Computed values

[DFT (r2SCAN)] Ag₃Al₄Ba₂Ga in P-4m2 (remark: metallic, and in good metals electrons carry most of the heat): bulk over shear modulus = 2.29, longitudinal sound speed = 4.01 km/s, transverse sound speed = 2.11 km/s, mean sound speed = 2.36 km/s, Debye temperature = 245 K, minimum lattice thermal conductivity = 0.56 W/(m K)
[DFT (r2SCAN)] Sc4Ru3Si in P4/mmm (remark: metallic, and in good metals electrons carry most of the heat): bulk over shear modulus = 2.19, longitudinal sound speed = 5.87 km/s, transverse sound speed = 3.13 km/s, mean sound speed = 3.50 km/s, Debye temperature = 408 K, minimum lattice thermal conductivity = 1.0 W/(m K)
[DFT (r2SCAN)] Ca₂P₃Pd₃ in Immm (remark: metallic, and in good metals electrons carry most of the heat): bulk over shear modulus = 2.25, longitudinal sound speed = 5.49 km/s, transverse sound speed = 2.90 km/s, mean sound speed = 3.24 km/s, Debye temperature = 370 K, minimum lattice thermal conductivity = 0.92 W/(m K)
[DFT (r2SCAN)] MgGe(SO4)3 in R3c: bulk over shear modulus = 2.14, longitudinal sound speed = 6.50 km/s, transverse sound speed = 3.49 km/s, mean sound speed = 3.89 km/s, Debye temperature = 496 K, minimum lattice thermal conductivity = 1.4 W/(m K)
[DFT (r2SCAN)] BaMg₄Zn₂ in Cmmm (remark: metallic, and in good metals electrons carry most of the heat): bulk over shear modulus = 2.42, longitudinal sound speed = 4.06 km/s, transverse sound speed = 2.10 km/s, mean sound speed = 2.35 km/s, Debye temperature = 239 K, minimum lattice thermal conductivity = 0.54 W/(m K)
[DFT (r2SCAN)] Fe₈NbTa₃ in R3m (remark: metallic, and in good metals electrons carry most of the heat): bulk over shear modulus = 1.95, longitudinal sound speed = 5.42 km/s, transverse sound speed = 2.99 km/s, mean sound speed = 3.34 km/s, Debye temperature = 417 K, minimum lattice thermal conductivity = 1.1 W/(m K)
[r2SCAN+U] perovskite MnO₃V: bulk over shear modulus = 2.03, longitudinal sound speed = 8.00 km/s, transverse sound speed = 4.36 km/s, mean sound speed = 4.86 km/s, Debye temperature = 672 K, minimum lattice thermal conductivity = 2.0 W/(m K)
[DFT (r2SCAN)] La₇Y in Fm-3m (remark: metallic, and in good metals electrons carry most of the heat): bulk over shear modulus = 1.97, longitudinal sound speed = 2.64 km/s, transverse sound speed = 1.45 km/s, mean sound speed = 1.62 km/s, Debye temperature = 145 K, minimum lattice thermal conductivity = 0.28 W/(m K)